Calculated properties

When monoclinic ordered Cs0.5Rb0.5FeSe2 [C2, monoclinic] is calculated with r2SCAN+rVV10, the Fe–Se nearest-neighbor distance is 2.36 angstrom, the Rb–Se nearest-neighbor distance is 3.57 angstrom and the Cs–Se nearest-neighbor distance is 3.60 angstrom.
We ran r²SCAN on orthorhombic BaSrYBiO6 [P222, orthorhombic] and found that its Bi–O nearest-neighbor distance is 2.09 angstrom, its Y–O nearest-neighbor distance is 2.21 angstrom, its Sr–O nearest-neighbor distance is 2.56 angstrom and its Ba–O nearest-neighbor distance is 2.72 angstrom.
When Zr3Co8Au [P3m1] is calculated with r²SCAN, the shortest Co–Co distance is 2.39 angstrom, the Zr–Co nearest-neighbor distance is 2.77 angstrom and the Co–Au nearest-neighbor distance is 2.83 angstrom.
When monoclinic La6SiAs2S3 [C2/m, monoclinic] is calculated with r2SCAN+rVV10, the La–Si nearest-neighbor distance is 3.00 angstrom, the La–S nearest-neighbor distance is 3.01 angstrom and the La–As nearest-neighbor distance is 3.02 angstrom.
We ran r²SCAN on tetragonal TaNiRhZn [I-4m2, tetragonal] and found that its Ni–Zn nearest-neighbor distance is 2.66 angstrom, its Ta–Ni nearest-neighbor distance is 2.66 angstrom and its Ta–Rh nearest-neighbor distance is 2.66 angstrom.
When tetragonal TlLa5Te4 [I4/m, tetragonal] is calculated with r2SCAN+rVV10, the Tl–La nearest-neighbor distance is 3.20 angstrom and the La–Te nearest-neighbor distance is 3.24 angstrom.
When triclinic C2H9NO6P2 [P-1, triclinic] is calculated with r2SCAN+rVV10, the H–N nearest-neighbor distance is 1.03 angstrom, the H–O nearest-neighbor distance is 1.03 angstrom, the C–H nearest-neighbor distance is 1.09 angstrom, the C–N nearest-neighbor distance is 1.50 angstrom and the P–O nearest-neighbor distance is 1.50 angstrom.
When monoclinic La6S5 [C2/m, monoclinic] is calculated with r2SCAN+rVV10, the La–S nearest-neighbor distance is 2.88 angstrom.